r2SCAN+rVV10 run on β-cesium tin iodide, (001) slab, a half-occupied layer of SnI2 termination above CsI finished: direction-averaged surface stress (tensile positive) = 0.1 N/m
r2SCAN run on Lu2BiO2 (I4/mmm), (103) surface, ending in O over Lu2Bi finished: direction-averaged surface stress (tensile positive) = 2.0 N/m
r2SCAN run on TaNb4C5 (Immm, no. 71), (105) slab, TaNb4C5 termination above TaNb4C5 finished: direction-averaged surface stress (tensile positive) = 4.2 N/m
r2SCAN run on BaCr2As2 (I4/mmm, no. 139), (101) slab, a half-occupied layer of Ba termination above Cr finished: direction-averaged surface stress (tensile positive) = 0.1 N/m
r2SCAN+rVV10 run on Ba6Sn2NF (Fm-3m, no. 225), (110) slab, 2 Ba termination above Ba2Sn2NF finished: direction-averaged surface stress (tensile positive) = 0.2 N/m
r2SCAN+rVV10 run on zirconium tritelluride (ZrTe3) (P2_1/m, no. 11), (101) slab, Te termination above Te and Te finished: direction-averaged surface stress (tensile positive) = 0.0 N/m
r2SCAN+rVV10 run on SmSbTe (P4/nmm, no. 129), (101) slab, Te termination above Sb finished: direction-averaged surface stress (tensile positive) = 1.4 N/m
r2SCAN+U run on NiMn(SeO4)2 (P-3m1), (0001) surface, ending in O over half a plane of Mn and Se finished: direction-averaged surface stress (tensile positive) = 0.5 N/m
r2SCAN run on Cs3AlGe2O7 (C2/c, no. 15), (010) slab, 2 Cs termination above O finished: direction-averaged surface stress (tensile positive) = 0.3 N/m
r2SCAN run on Ba2HfO4 (I4/mmm, no. 139), (001) slab, O termination above Ba finished: direction-averaged surface stress (tensile positive) = 1.6 N/m
r2SCAN run on YScPd (Pnma, no. 62), (100) slab, Y termination above Sc finished: direction-averaged surface stress (tensile positive) = 2.2 N/m
r2SCAN+rVV10 run on BiAsSe (Pnma), (210) surface, ending in BiAsSe over BiAsSe finished: direction-averaged surface stress (tensile positive) = 0.0 N/m